Simulation summary

Compound & Method & Remark & Barrier height Φ_Bn [eV] & Barrier height Φ_Bp [eV] & lab value \\
\hline
I4/mcm Co2B(101) on Fd-3m Si(110) & r2SCAN+rVV10 with HSE06 band edges & this method failed a lab check: a barrier's change between two metals on one substrate & 0.65 & 0.47 & - \\
hexagonal YSi₂(101̄1)/HfO₂(010) (Pbca) interface & r2SCAN+rVV10 with HSE06 band edges & this method failed a lab check: a barrier's change between two metals on one substrate & 1.39 & 4.62 & - \\
NbNi3 on Ge(111) & r2SCAN with HSE06 band edges & this method failed its lab check & 0.51 & 0.14 & - \\
GaAs(110)/Cd interface & r2SCAN with HSE06 band edges & this method failed a lab check: a barrier's change between two contacts on one III–V crystal; this method failed a lab check: a barrier's change between two nitrides or other such compounds on Si or Ge & 0.89 & 0.34 & Cd on GaAs: Schottky barrier for electrons 0.82 eV (film, 1e+16 carriers per cm³, MOCVD-grown GaAs, metal deposited in UHV, I-V) \\